Simulation summary

We ran DFT-PBEsol on a neutral Cd-on-Pb antisite in Zr5CdPb3 in P63/mcm (36-atom cell, from the pure elements) and found that its E_form is 0.93 eV.

We ran DFT-r2SCAN on neutral V_P (site 1 of 3) in Hf2Co12P7 in P-6 (vs. pure elements, 42 atoms/cell) and found that its E_form is 2.78 eV.

When neutral V_Sc in Mg7Sc in I4/mmm (72-atom supercell, Mg-rich conditions) is calculated with vdW-DF2 (remark: doubtful: it includes the strain energy of another functional's geometry), the E_form is 0.77 eV.

We ran DFT-PBEsol on a neutral W vacancy (next to 4 Mo and 4 W) in W5Mo2 in R-3m (28-atom cell, W-rich) and found that its E_form is 3.35 eV.

We ran DFT-r2SCAN on neutral F_i in Ti2CF2 in P-3m1 (vs. pure elements, 35 atoms/cell) (remark: doubtful: it includes the strain energy of another functional's geometry) and found that its E_form is -2.32 eV.

When neutral V_S (site 3 of 4) in K2B2S7 in P-1 (vs. pure elements, 44 atoms/cell) is calculated with DFT (LDA) (remark: doubtful: it includes the strain energy of another functional's geometry), the E_form is 1.06 eV.

We ran r²SCAN+rVV10 on neutral S_Se (site 2 of 4) in ordered PbS0.125Se0.875 in Pmmm (vs. pure elements, 32 atoms/cell) and found that its E_form is -0.08 eV.

We ran MACE-MPA-0 (machine-learned potential) on neutral Sr_La in SrLaTi2O6 in Pmn21 (vs. pure elements, 40 atoms/cell) and found that its E_form is 0.21 eV.

When neutral H_i in Cd4Hg2Se5Te in P3m1 (vs. pure elements, 48 atoms/cell) is calculated with DFT (LDA) (remark: doubtful: it includes the strain energy of another functional's geometry), the E_form is 0.81 eV.

We ran DFT-PBEsol on neutral V_Ca (4-fold site) in Ca3Cu8Ga3 in P-1 (vs. pure elements, 28 atoms/cell) and found that its E_form is 2.87 eV.

When neutral V_C in MgCo6GaC2 in Fm-3m (vs. pure elements, 40 atoms/cell) is calculated with DFT-PBEsol, the E_form is 0.90 eV.

We ran DFT-r2SCAN on neutral V_Ba in Ba2TaAs3 in Cmcm (vs. pure elements, 24 atoms/cell) and found that its E_form is 2.52 eV.

When a neutral Sc-on-Y antisite (site 1 of 2) in La2Y3ScTe6 in P-1 (36-atom cell, from the pure elements) is calculated with DFT-r2SCAN, the E_form is 0.70 eV.

When neutral V_Zn in ordered Mg0.25Cd0.25Zn0.5O in Pmm2 (vs. pure elements, 32 atoms/cell) is calculated with DFT-HSE06 (remark: doubtful: it includes the strain energy of another functional's geometry), the E_form is 7.28 eV.

We ran DFT-r2SCAN on a neutral Ir-on-Cu antisite in Sc2IrCu in P4/mmm (32-atom cell, from the pure elements) and found that its E_form is -1.74 eV.

We ran MACE-MPA-0 (machine-learned potential) on neutral Ni_Ga (12-fold site) in YNi4Ga6 in P-6m2 (vs. pure elements, 33 atoms/cell) and found that its E_form is 0.65 eV.